Relaxed structures from a DFT study of interstitial H in amorphous In-Sn-Zn oxide (In:Sn:Zn = 4:1:1)

They can include metastable forms and reference structures, such as a clean host or a free molecule. Learned potentials proposed many of the starting structures, and made any amorphous part.

A periodic cell (HIn40O90Sn10Zn10, charge -1), relaxed in HSE06:
151
Lattice="12.4698 0 0 0 12.4698 0 0 0 12.4698" pbc="T T T"
O 1.935 7.06 0.244
H 11.073 12.243 0.166
In 5.867 1.494 0.341
O 3.599 0.959 0.372
In 3.901 6.127 0.35
O 12.411 9.106 0.47
O 7.755 6.925 0.565
O 12.279 4.854 0.738
In 10.425 5.804 0.845
O 5.328 4.65 0.942
Zn 1.72 0.084 0.98
O 9.243 11.047 1.248
O 10.381 2.364 1.338
In 0.031 2.917 1.437
Sn 7.214 11.053 1.382
O 5.161 11.318 1.388
O 7.412 0.569 1.463
O 6.569 9.144 1.547
In 10.52 9.297 1.478
O 2.261 3.368 1.596
O 7.759 3.369 1.584
Sn 4.519 9.378 1.583
O 2.474 9.35 1.834
In 10.522 0.177 1.988
O 4.799 7.314 1.979
In 0.942 7.644 2.036
O 0.127 0.785 2.073
O 11.252 7.41 2.13
O 5.318 1.979 2.324
Sn 7.109 7.423 2.418
Zn 4.29 0.297 2.557
Sn 6.088 3.848 2.65
O 9.759 5.262 2.756
O 2.496 12.129 2.78
In 9.205 3.195 3.083
O 2.196 6.129 3.12
O 8.888 8.212 3.127
O 10.782 10.539 3.147
Sn 2.422 4.038 3.415
O 6.874 5.658 3.38
O 7.439 11.037 3.475
O 9.469 0.93 3.612
O 0.549 3.183 3.559
O 4.375 9.717 3.617
In 7.194 0.827 3.674
O 4.391 4.483 3.656
In 1.062 0.892 3.907
In 4.332 6.756 3.924
Sn 10.269 6.841 3.917
In 2.424 10.245 3.882
O 0.876 8.678 3.959
O 7.21 2.966 4.179
O 6.363 7.998 4.33
O 12.014 6.013 4.383
O 5.266 12.444 4.432
In 9.058 10.163 4.544
O 2.752 1.971 4.599
Zn 11.784 4.156 4.682
In 11.91 9.996 4.793
O 0.913 11.377 4.805
O 10.163 3.203 4.902
In 5.922 10.181 4.851
In 1.318 6.782 5.1
O 3.114 7.818 5.256
O 10.581 8.452 5.255
O 2.33 4.621 5.401
In 7.177 6.278 5.497
O 9.32 6.163 5.62
O 7.839 0.843 5.716
Zn 4.34 4.225 5.745
In 10.1 1.133 5.818
O 12.446 1.225 5.793
O 5.03 6.022 5.826
O 10.453 11.214 5.798
Sn 4.116 0.825 5.888
O 7.587 10.297 6.11
O 3.121 11.397 6.123
O 5.071 2.558 6.218
In 1.407 2.937 6.342
In 7.189 2.725 6.51
O 12.155 4.02 6.663
Zn 9.99 4.338 6.696
In 1.158 12.16 6.822
O 7.183 4.721 6.973
O 0.424 7.005 6.968
In 4.262 7.702 6.97
O 2.49 1.336 7.113
O 5.374 9.494 7.095
In 10.502 7.444 7.194
O 9.277 2.668 7.276
O 7.004 7.26 7.41
In 7.286 12.223 7.35
O 5.161 12.32 7.389
O 9.583 0.112 7.848
O 9.27 9.013 7.837
O 2.888 9.032 7.908
O 0.131 10.748 7.857
In 10.472 10.72 8.008
Sn 3.939 10.771 7.995
Sn 7.294 9.122 8.057
In 0.303 5.229 8.239
O 10.496 5.6 8.193
O 2.041 3.85 8.303
O 7.018 1.665 8.461
In 1.102 8.322 8.54
Sn 6.429 5.653 8.611
O 4.611 6.656 8.704
O 11.522 8.282 8.849
O 7.53 10.924 8.889
Zn 2.244 1.868 8.965
O 2.541 11.877 9.017
In 8.989 1.627 9.139
O 5.234 4.119 9.163
O 0.411 1.035 9.289
In 3.383 5.065 9.472
O 1.602 6.43 9.536
Zn 5.724 2.298 9.846
O 4.651 10.505 9.883
In 0.616 11.454 9.932
O 7.825 5.508 9.98
O 6.902 8.441 9.954
O 12.227 4.444 10.125
In 9.981 5.161 10.181
O 10.985 10.877 10.158
O 3.554 1.987 10.309
O 10.051 2.964 10.311
O 0.985 9.353 10.38
Zn 6.404 11.229 10.424
In 12.037 2.434 10.482
Zn 5.09 8.278 10.614
In 11.427 8.695 10.891
In 3.67 12.309 10.896
O 5.673 0.474 10.985
O 8.861 0.784 11.108
O 5.252 6.41 11.307
O 11.169 6.624 11.393
O 6.791 2.959 11.541
O 2.77 4.736 11.477
In 0.761 5.721 11.507
In 9.5 11.351 11.587
Zn 7.834 8.491 11.701
O 1.85 11.52 11.797
O 7.458 10.573 11.877
In 6.926 5.159 11.972
O 9.706 9.082 11.976
O 0.782 2.114 12.087
O 9.158 4.705 12.097
O 4.043 8.971 12.135
In 2.812 2.764 12.151
In 1.957 9.365 12.202
In 8.842 2.583 12.29

A periodic cell (HIn40O90Sn10Zn10, charge -1), relaxed in r2SCAN:
151
Lattice="12.4698 0 0 0 12.4698 0 0 0 12.4698" pbc="T T T"
O 12.284 9.53 0.224
In 6.028 1.73 0.441
In 3.928 6.051 0.448
O 1.85 7.039 0.389
O 3.913 1.225 0.515
O 7.902 6.843 0.683
In 10.233 5.981 0.843
O 5.301 4.458 1.018
O 12.293 5.121 1.028
O 9.462 11.266 0.978
Zn 1.451 12.114 1.115
Sn 7.252 11.122 1.303
O 5.181 11.343 1.26
O 7.55 0.619 1.408
O 10.42 2.314 1.378
O 6.632 9.132 1.42
In 10.603 9.454 1.414
In 0.022 3.034 1.471
Sn 4.535 9.389 1.465
O 7.739 3.398 1.594
O 2.272 3.562 1.623
O 2.533 9.492 1.704
O 0.031 0.617 2.027
O 4.857 7.284 2.007
O 11.126 7.538 2.083
In 10.46 0.172 2.191
In 0.706 6.889 2.2
Zn 4.221 0.395 2.407
Sn 7.07 7.447 2.469
O 5.527 1.872 2.587
O 2.512 12.097 2.725
Sn 6.128 3.85 2.798
O 9.731 5.302 2.78
In 9.218 3.232 3.1
O 10.73 10.561 3.193
O 2.315 5.997 3.288
O 8.793 8.233 3.255
O 7.467 11.035 3.369
Sn 2.553 3.833 3.545
O 6.888 5.68 3.46
O 4.391 9.686 3.511
O 0.574 3.066 3.558
In 7.174 0.826 3.725
O 9.379 0.995 3.696
O 4.472 4.463 3.807
In 2.39 10.113 3.771
In 1.085 0.852 3.857
Sn 10.232 6.882 3.932
O 0.854 8.571 3.91
In 4.356 6.746 4.006
O 12.119 6.071 4.108
O 2.934 1.85 4.308
O 7.333 3.032 4.29
O 6.287 7.989 4.408
In 9.012 10.113 4.545
Zn 11.853 4.232 4.57
O 5.364 12.336 4.553
O 0.916 11.343 4.661
In 5.86 10.189 4.812
O 10.295 3.213 4.857
In 11.935 9.94 4.935
In 1.373 6.803 5.167
O 3.167 7.879 5.33
O 10.546 8.425 5.284
O 2.317 4.412 5.5
O 9.345 6.122 5.648
In 7.17 6.262 5.577
O 12.461 1.146 5.729
Sn 4.097 0.831 5.804
O 7.861 0.779 5.803
In 10.154 1.115 5.813
O 10.299 11.277 5.751
Zn 4.28 4.205 5.955
O 4.993 6.001 5.984
O 7.508 10.29 6.105
O 3.148 11.337 6.06
O 5.121 2.535 6.204
In 7.237 2.734 6.515
In 1.133 2.893 6.52
O 12.119 4.284 6.561
Zn 10.05 4.331 6.659
In 1.15 11.99 6.747
O 2.492 1.372 6.938
O 0.4 7.013 6.956
O 7.219 4.726 7.067
In 4.332 7.748 7.077
O 0.018 10.194 7.144
O 9.302 2.663 7.208
In 10.468 7.405 7.231
O 5.368 9.606 7.293
In 6.978 12.205 7.3
O 4.951 0.001 7.536
O 6.962 7.29 7.465
O 9.267 9.027 7.837
O 10.47 0.357 7.939
In 10.513 10.733 7.87
O 2.929 9.001 8.034
Sn 3.776 10.841 8.05
Sn 7.298 9.174 8.096
H 11.985 1.284 8.157
O 10.478 5.543 8.22
O 2.11 3.918 8.311
In 0.295 5.293 8.323
O 0.234 1.914 8.422
In 1.007 8.479 8.446
O 7.128 1.607 8.458
Sn 6.475 5.639 8.711
O 2.024 11.816 8.702
Zn 2.474 1.9 8.771
O 4.674 6.721 8.896
O 11.506 8.047 8.928
O 7.643 11.055 8.885
In 9.149 1.55 9.046
O 5.243 4.08 9.223
In 3.37 5.112 9.509
O 1.604 6.49 9.587
Zn 5.949 2.322 9.867
O 4.501 10.864 9.938
O 6.845 8.545 10
O 10.897 10.723 10.004
O 7.884 5.578 10.073
O 12.262 4.398 10.211
In 10.036 5.11 10.207
O 10.099 2.929 10.287
O 0.97 9.464 10.328
In 0.531 11.627 10.311
O 3.278 1.83 10.404
In 12.114 2.267 10.432
Zn 6.356 11.363 10.351
Zn 5.081 8.016 10.588
In 11.375 8.706 10.867
O 5.799 0.654 11.018
O 9.011 0.711 11.025
In 3.813 12.41 11.23
In 9.328 11.179 11.288
O 6.989 2.999 11.504
O 2.797 4.787 11.525
In 0.739 5.733 11.537
O 5.398 6.293 11.475
O 11.165 6.633 11.451
Zn 7.734 8.431 11.77
O 7.363 10.604 11.816
O 2.041 11.482 11.928
O 4.035 8.771 12.042
O 9.586 9.028 11.981
O 9.252 4.62 12.134
In 7.036 5.075 12.105
O 0.763 2.278 12.159
In 8.998 2.492 12.229
In 2.804 2.812 12.228
In 1.899 9.195 12.196

A periodic cell (HIn40O90Sn10Zn10, charge -1), relaxed in HSE06:
151
Lattice="12.4698 0 0 0 12.4698 0 0 0 12.4698" pbc="T T T"
O 12.289 9.536 0.217
In 6.035 1.717 0.444
O 1.843 7.025 0.394
O 3.922 1.239 0.508
In 3.933 6.036 0.455
O 7.885 6.841 0.692
In 10.233 5.99 0.838
O 5.341 4.493 1.028
O 12.284 5.121 1.02
O 9.473 11.275 0.992
Zn 1.421 12.115 1.1
Sn 7.242 11.109 1.31
O 5.184 11.319 1.276
O 7.523 0.594 1.434
O 10.419 2.322 1.385
O 6.622 9.123 1.432
In 10.635 9.463 1.419
In 0.007 3.047 1.484
Sn 4.528 9.376 1.46
O 7.763 3.385 1.614
O 2.288 3.594 1.633
O 2.535 9.497 1.68
O 0.007 0.599 2.049
O 4.835 7.28 2.012
O 11.127 7.537 2.082
In 10.445 0.177 2.205
In 0.693 6.828 2.19
Zn 4.216 0.403 2.406
Sn 7.061 7.438 2.476
O 5.532 1.896 2.569
O 2.495 12.101 2.7
Sn 6.146 3.857 2.792
O 9.753 5.306 2.775
In 9.223 3.242 3.114
O 10.713 10.546 3.201
O 2.285 5.99 3.326
O 8.776 8.209 3.285
O 7.479 11.021 3.362
O 0.582 3.061 3.544
O 6.905 5.678 3.465
O 4.361 9.683 3.503
Sn 2.566 3.816 3.553
In 7.171 0.842 3.718
O 9.377 1.001 3.703
In 2.365 10.13 3.718
O 4.478 4.468 3.788
In 1.086 0.846 3.855
Sn 10.227 6.882 3.934
O 0.848 8.605 3.917
In 4.342 6.737 4.011
O 12.11 6.084 4.114
O 2.943 1.82 4.289
O 7.334 3.025 4.286
O 6.267 7.982 4.386
O 5.356 12.347 4.518
Zn 11.877 4.235 4.578
In 9.002 10.093 4.559
In 5.872 10.206 4.726
O 0.924 11.343 4.659
O 10.312 3.213 4.851
In 11.921 9.964 4.939
In 1.339 6.879 5.156
O 3.167 7.849 5.341
O 10.566 8.417 5.283
O 2.344 4.336 5.497
O 9.34 6.132 5.648
In 7.165 6.267 5.579
O 0.005 1.136 5.729
Sn 4.104 0.818 5.804
O 7.853 0.775 5.798
In 10.146 1.111 5.817
O 10.275 11.267 5.752
Zn 4.302 4.194 5.941
O 5.001 6.006 5.98
O 7.452 10.279 6.075
O 3.159 11.348 6.069
O 5.134 2.512 6.192
In 7.242 2.719 6.515
In 1.14 2.879 6.516
O 12.142 4.281 6.566
Zn 10.072 4.329 6.664
In 1.172 11.981 6.74
O 2.507 1.373 6.938
O 7.193 4.71 7.048
O 0.418 7.011 6.972
In 4.314 7.743 7.082
O 0.004 10.217 7.13
O 9.303 2.663 7.2
In 10.456 7.414 7.235
In 6.991 12.184 7.285
O 5.365 9.559 7.384
O 6.995 7.268 7.481
O 4.973 12.441 7.507
O 9.241 9.043 7.794
O 10.445 0.347 7.927
In 10.514 10.726 7.878
O 2.909 9.007 8.017
H 12.018 1.309 8.146
Sn 7.282 9.155 8.117
Sn 3.782 10.835 8.052
O 10.499 5.56 8.226
O 2.134 3.942 8.311
In 0.317 5.283 8.323
O 0.238 1.955 8.416
O 7.157 1.591 8.455
In 0.998 8.488 8.453
Sn 6.477 5.621 8.694
O 2.025 11.79 8.683
Zn 2.467 1.938 8.765
O 4.68 6.696 8.879
O 11.487 8.11 8.908
O 7.612 11.039 8.871
In 9.17 1.553 9.046
O 5.253 4.076 9.234
In 3.383 5.111 9.528
O 1.598 6.486 9.597
Zn 6.005 2.33 9.872
O 4.489 10.902 9.938
O 6.859 8.536 10.023
O 10.861 10.722 10.011
O 7.878 5.548 10.055
O 12.273 4.388 10.21
In 10.05 5.103 10.203
O 10.114 2.929 10.289
O 0.957 9.473 10.33
In 0.533 11.657 10.305
O 3.198 1.819 10.428
In 12.123 2.24 10.443
Zn 6.353 11.375 10.357
Zn 5.091 7.998 10.595
In 11.369 8.722 10.865
O 5.784 0.671 11.021
O 9.016 0.734 11.038
In 3.796 12.432 11.221
In 9.344 11.21 11.32
O 11.17 6.638 11.441
O 6.999 3.002 11.536
O 2.803 4.779 11.532
In 0.74 5.733 11.524
O 5.376 6.274 11.469
Zn 7.76 8.445 11.783
O 7.383 10.626 11.828
O 2.042 11.486 11.921
O 4.032 8.771 12.042
O 9.605 9.037 12.01
O 9.254 4.642 12.125
In 7.032 5.087 12.09
O 0.743 2.307 12.189
In 9.011 2.52 12.233
In 2.78 2.809 12.246
In 1.896 9.197 12.186

A periodic cell (HIn40O90Sn10Zn10, charge -1), relaxed in r2SCAN:
151
Lattice="12.4698 0 0 0 12.4698 0 0 0 12.4698" pbc="T T T"
O 12.262 9.444 0.183
In 5.81 1.348 0.293
O 3.663 1.011 0.378
In 3.891 6.295 0.355
O 1.812 7.095 0.365
In 9.995 6.305 0.699
O 7.668 6.818 0.673
O 9.611 11.341 0.841
O 7.744 0.723 0.892
O 5.201 4.612 1.006
O 12.287 5.1 0.971
Zn 1.98 12.335 1.083
Sn 7.469 11.187 1.216
O 5.388 11.502 1.246
O 10.411 2.386 1.408
In 0.046 3.023 1.45
O 6.685 9.247 1.435
In 10.629 9.496 1.383
Sn 4.616 9.534 1.456
O 7.759 3.528 1.635
O 2.28 3.312 1.687
O 2.621 9.836 1.655
O 0.13 0.694 1.98
O 4.837 7.434 2.006
In 10.523 0.271 2.143
In 0.644 6.741 2.117
O 11.173 7.574 2.111
O 5.622 1.783 2.426
Sn 7.042 7.521 2.467
Zn 4.447 0.188 2.714
Sn 6.077 3.837 2.692
O 9.658 5.43 2.682
O 2.603 12.249 2.894
In 9.221 3.369 3.135
O 10.713 10.656 3.115
O 2.318 5.964 3.177
O 8.803 8.298 3.237
O 7.601 11.26 3.261
O 6.716 5.734 3.434
Sn 2.485 3.868 3.545
O 4.46 9.952 3.475
O 0.51 3.127 3.589
O 9.438 1.064 3.692
In 7.221 0.906 3.78
O 4.437 4.342 3.783
In 2.433 10.172 3.796
In 1.035 0.879 3.897
In 4.395 6.634 3.905
Sn 10.256 6.912 3.887
O 0.913 8.633 3.859
O 12.13 6.042 4.12
O 7.259 3.083 4.252
O 6.309 8.062 4.397
In 9.034 10.179 4.518
O 5.334 12.43 4.567
O 2.731 1.993 4.653
Zn 11.829 4.226 4.695
In 11.947 9.976 4.695
O 0.95 11.366 4.789
In 5.843 10.184 4.922
O 10.18 3.317 4.95
In 1.387 6.846 5.112
O 3.213 7.887 5.139
O 10.665 8.425 5.226
O 2.337 4.612 5.492
In 7.183 6.27 5.518
O 9.347 6.17 5.603
O 7.854 0.913 5.784
O 12.43 1.215 5.813
O 10.493 11.161 5.756
In 10.134 1.152 5.883
Zn 4.312 4.201 5.907
O 5.014 5.982 5.889
Sn 4.116 0.809 5.991
O 7.568 10.419 6.018
O 3.128 11.398 6.161
O 5.089 2.54 6.285
In 1.373 2.925 6.419
In 7.207 2.769 6.58
O 12.15 4.077 6.644
Zn 9.983 4.337 6.722
O 0.411 6.992 6.936
In 4.272 7.693 6.94
In 1.142 12.158 6.897
O 7.263 4.755 7.03
O 5.382 9.506 7.072
O 2.498 1.343 7.175
In 10.489 7.395 7.158
O 9.348 2.656 7.372
O 6.925 7.258 7.409
In 7.258 12.215 7.352
O 5.143 12.314 7.514
O 9.194 8.963 7.663
O 9.595 0.049 7.777
O 2.848 8.992 7.811
In 10.47 10.616 7.932
O 0.135 10.707 7.909
Sn 3.904 10.723 8.026
Sn 7.269 9.09 8.093
O 10.468 5.566 8.211
In 0.261 5.226 8.29
O 2.024 3.88 8.352
O 7.011 1.683 8.493
In 1.042 8.378 8.525
Sn 6.417 5.676 8.665
O 4.591 6.762 8.78
O 11.449 8.286 8.794
O 7.524 10.896 8.883
Zn 2.215 1.944 9.026
O 0.442 1.041 9.127
O 5.177 4.134 9.086
O 2.525 11.82 9.056
In 8.985 1.522 9.15
In 3.359 5.13 9.521
O 1.528 6.436 9.569
Zn 5.666 2.306 9.816
O 4.659 10.293 9.877
O 7.814 5.436 10.015
O 6.919 8.367 9.982
O 12.109 4.304 10.126
O 10.76 10.647 10.085
In 0.491 11.473 10.06
In 9.965 5.024 10.198
O 3.583 2.049 10.323
O 0.983 9.369 10.354
Zn 6.359 11.099 10.418
In 11.969 2.229 10.527
Zn 5.018 8.207 10.48
O 9.906 2.764 10.552
In 3.629 12.331 10.849
O 5.655 0.381 10.868
In 11.289 8.684 10.867
In 9.422 11.877 11.157
O 5.257 6.314 11.271
O 11.197 6.567 11.294
O 11.637 0.263 11.519
O 2.746 4.834 11.537
In 0.68 5.648 11.51
O 6.746 2.901 11.56
Zn 7.785 8.48 11.741
O 7.644 10.571 11.763
O 1.91 11.536 11.814
In 6.861 5.085 12.019
O 0.827 2.452 12.072
O 9.137 4.726 12.13
O 4.033 8.728 12.135
In 2.884 2.852 12.214
H 12.148 0.347 12.339
O 9.633 8.451 12.303
In 1.858 9.266 12.255
In 8.769 2.61 12.451

A periodic cell (HIn40O90Sn10Zn10, charge -1), relaxed in HSE06:
151
Lattice="12.4698 0 0 0 12.4698 0 0 0 12.4698" pbc="T T T"
O 12.277 9.43 0.163
In 5.815 1.369 0.286
O 3.674 1.04 0.381
In 3.899 6.305 0.362
O 1.82 7.09 0.373
In 9.984 6.328 0.701
O 7.672 6.844 0.697
O 7.747 0.727 0.807
O 9.619 11.354 0.834
O 5.236 4.651 1.016
O 12.299 5.09 0.956
Zn 1.969 12.349 1.071
Sn 7.461 11.212 1.197
O 5.385 11.495 1.253
O 10.398 2.394 1.413
In 10.66 9.508 1.362
In 0.031 3.023 1.459
O 6.685 9.268 1.485
Sn 4.622 9.538 1.475
O 7.773 3.526 1.647
O 2.631 9.856 1.638
O 2.273 3.313 1.692
O 0.097 0.693 1.999
O 4.832 7.441 2.022
In 10.497 0.282 2.148
In 0.635 6.703 2.108
O 11.176 7.579 2.116
O 5.647 1.792 2.413
Sn 7.04 7.532 2.49
Zn 4.447 0.203 2.706
Sn 6.091 3.851 2.689
O 9.679 5.437 2.681
O 2.591 12.266 2.88
In 9.216 3.383 3.145
O 10.705 10.638 3.1
O 2.303 5.955 3.184
O 7.64 11.335 3.209
O 8.795 8.289 3.299
O 6.729 5.742 3.438
Sn 2.481 3.864 3.543
O 4.428 9.947 3.493
O 0.509 3.128 3.58
O 9.445 1.078 3.712
In 2.403 10.207 3.745
In 7.206 0.924 3.802
O 4.434 4.341 3.757
In 1.025 0.887 3.889
In 4.388 6.626 3.91
Sn 10.261 6.906 3.898
O 0.932 8.656 3.871
O 12.136 6.033 4.112
O 7.251 3.088 4.246
O 6.287 8.055 4.401
In 9.006 10.217 4.476
O 2.723 1.979 4.646
O 5.314 12.432 4.562
Zn 11.842 4.221 4.711
In 11.932 9.957 4.678
O 0.93 11.367 4.766
O 10.174 3.338 4.953
In 5.789 10.147 4.958
In 1.368 6.867 5.103
O 3.213 7.83 5.165
O 10.761 8.344 5.248
O 2.342 4.575 5.479
In 7.178 6.271 5.524
O 9.329 6.171 5.605
O 10.48 11.068 5.748
O 7.841 0.94 5.79
O 12.416 1.214 5.796
In 10.12 1.216 5.888
Zn 4.319 4.188 5.875
O 5.028 5.971 5.882
Sn 4.109 0.792 5.993
O 7.541 10.448 5.955
O 3.112 11.397 6.183
O 5.078 2.52 6.287
In 1.382 2.918 6.414
In 7.184 2.759 6.618
O 12.159 4.052 6.656
Zn 9.964 4.35 6.734
In 1.132 12.153 6.849
O 7.244 4.744 7.03
O 0.473 6.95 6.96
In 4.267 7.67 6.95
O 5.386 9.475 7.072
O 2.481 1.328 7.161
In 10.488 7.401 7.167
In 7.263 12.195 7.32
O 9.334 2.664 7.389
O 6.931 7.243 7.426
O 5.15 12.279 7.481
O 9.603 0.054 7.726
O 9.183 8.964 7.66
O 2.854 8.984 7.821
In 10.467 10.621 7.923
O 0.122 10.783 7.931
Sn 3.906 10.711 8.034
Sn 7.269 9.063 8.125
O 10.479 5.578 8.219
O 2.035 3.881 8.347
In 0.269 5.202 8.292
O 7.017 1.655 8.498
In 1.073 8.327 8.55
Sn 6.413 5.658 8.661
O 4.59 6.718 8.765
O 11.478 8.302 8.77
O 7.514 10.885 8.851
Zn 2.216 1.941 9.017
O 5.185 4.128 9.107
O 2.569 11.823 9.082
O 0.454 1.058 9.17
In 8.989 1.484 9.154
In 3.363 5.104 9.529
O 1.53 6.412 9.586
Zn 5.684 2.309 9.831
O 4.697 10.245 9.844
O 7.805 5.436 10.009
O 6.941 8.36 9.998
In 0.509 11.479 10.037
O 12.109 4.302 10.131
O 10.75 10.627 10.077
In 9.968 5.025 10.202
O 3.563 2.062 10.34
O 1 9.371 10.347
Zn 6.364 11.115 10.402
In 11.955 2.229 10.543
Zn 5.03 8.224 10.493
O 9.897 2.769 10.553
O 5.633 0.379 10.875
In 11.304 8.686 10.85
In 3.617 12.37 10.863
In 9.439 11.875 11.152
O 5.252 6.335 11.284
O 11.2 6.572 11.291
O 11.635 0.249 11.503
O 2.751 4.832 11.542
In 0.681 5.65 11.508
O 6.741 2.924 11.576
Zn 7.806 8.498 11.757
O 7.639 10.572 11.767
O 1.914 11.545 11.807
In 6.859 5.116 12.014
O 0.803 2.446 12.092
O 9.127 4.757 12.126
In 2.85 2.854 12.217
O 4.041 8.744 12.158
H 12.129 0.329 12.328
O 9.657 8.456 12.306
In 1.87 9.267 12.251
In 8.764 2.641 12.451

A periodic cell (In40O90Sn10Zn10), relaxed in r2SCAN:
150
Lattice="12.4698 0 0 0 12.4698 0 0 0 12.4698" pbc="T T T"
In 8.683 2.478 0.072
O 12.338 9.324 0.221
In 5.75 1.362 0.316
In 3.905 6.228 0.337
O 1.835 7 0.332
O 3.616 1.006 0.367
O 7.949 6.785 0.621
In 10.14 5.878 0.803
O 5.231 4.624 1.017
O 7.671 0.787 1.092
O 12.258 5.1 1.052
O 9.572 11.331 1.056
Zn 1.919 12.365 1.067
O 6.791 9.21 1.175
Sn 7.477 11.221 1.197
O 5.399 11.48 1.207
O 10.453 2.39 1.409
Sn 4.658 9.51 1.39
In 10.678 9.453 1.42
In 0.095 3.014 1.536
O 7.786 3.627 1.621
O 2.659 9.615 1.647
O 2.308 3.347 1.681
O 4.95 7.439 1.943
O 0.258 0.798 2.034
O 11.115 7.493 2.026
In 10.694 0.267 2.108
In 0.688 6.879 2.119
O 5.561 1.824 2.437
Sn 7.118 7.512 2.376
Zn 4.447 0.166 2.736
Sn 6.091 3.864 2.697
O 9.708 5.336 2.788
O 2.632 12.151 2.839
In 9.239 3.276 3.131
O 2.346 6.003 3.187
O 8.842 8.33 3.158
O 10.865 10.612 3.161
O 7.525 11.186 3.263
O 6.771 5.761 3.403
O 4.513 9.943 3.412
Sn 2.532 3.895 3.548
O 9.45 1.009 3.611
In 7.228 0.881 3.707
O 0.586 3.148 3.654
In 2.448 10.082 3.734
O 4.471 4.406 3.792
O 0.867 8.593 3.833
In 1.138 0.829 3.945
In 4.424 6.728 3.874
Sn 10.269 6.947 3.869
O 12.132 6.092 4.114
O 7.283 3.065 4.215
O 6.357 8.09 4.332
In 9.077 10.232 4.442
O 2.804 1.97 4.63
Zn 11.847 4.275 4.643
O 5.354 12.445 4.576
O 1.038 11.338 4.753
O 10.265 3.238 4.896
In 12.004 9.999 4.922
In 5.897 10.216 4.863
In 1.414 6.847 5.111
O 3.22 7.972 5.121
O 10.599 8.486 5.225
O 2.357 4.6 5.509
In 7.179 6.351 5.507
O 9.339 6.196 5.569
O 7.876 0.924 5.732
O 10.4 11.335 5.693
In 10.16 1.143 5.793
O 12.466 1.15 5.849
Zn 4.328 4.258 5.898
O 5.004 6.064 5.87
Sn 4.105 0.837 5.997
O 7.605 10.393 6.018
O 3.179 11.391 6.154
O 5.074 2.579 6.266
In 1.333 2.914 6.401
In 7.174 2.801 6.467
O 12.128 4.111 6.602
Zn 9.997 4.433 6.564
O 0.421 6.99 6.923
In 1.188 12.034 6.934
O 7.165 4.783 6.975
In 4.278 7.734 6.953
In 10.51 7.458 7.145
O 5.404 9.537 7.113
O 2.459 1.336 7.184
O 9.292 2.812 7.238
O 0.021 10.272 7.235
In 7.236 12.267 7.304
O 6.956 7.288 7.458
O 5.13 12.377 7.539
O 9.62 0.211 7.815
O 9.268 9.019 7.757
In 10.434 10.766 7.814
O 2.886 8.966 7.898
Sn 3.897 10.747 8.012
O 10.399 5.599 8.122
Sn 7.311 9.151 8.075
In 0.133 5.186 8.325
O 7.008 1.743 8.441
O 1.889 3.834 8.371
In 0.964 8.484 8.405
Sn 6.367 5.646 8.638
O 4.568 6.735 8.803
O 7.581 10.977 8.834
O 11.488 7.971 8.926
O 2.288 11.694 8.912
In 8.99 1.809 8.964
Zn 2.009 1.923 9.039
O 5.127 4.112 9.103
O 0.313 0.974 9.31
In 3.264 5.075 9.466
O 1.389 6.266 9.662
Zn 5.645 2.301 9.808
O 4.614 10.565 9.898
O 10.957 10.7 9.865
O 7.784 5.478 9.994
O 6.912 8.564 10.03
O 11.7 4.078 10.099
In 9.907 5.292 10.131
O 3.44 1.974 10.281
O 0.978 9.381 10.309
Zn 6.396 11.233 10.345
In 0.487 11.522 10.34
Zn 5.096 8.095 10.51
In 11.763 1.98 10.823
In 3.634 12.334 10.796
O 5.651 0.511 10.851
O 9.607 1.511 10.868
In 11.392 8.633 10.867
O 5.373 6.313 11.34
O 11.101 6.54 11.427
In 9.792 11.524 11.386
O 2.806 4.791 11.516
In 0.628 5.407 11.542
O 6.723 2.906 11.582
Zn 7.864 8.512 11.74
O 7.75 11.014 11.673
O 11.641 0.046 11.826
O 2.022 11.458 11.853
O 0.746 2.81 12.018
O 9.227 4.47 11.965
In 6.92 5.039 12.041
O 4.066 8.721 12.049
O 9.672 9.1 12.005
In 2.857 2.825 12.189
In 1.919 9.174 12.199
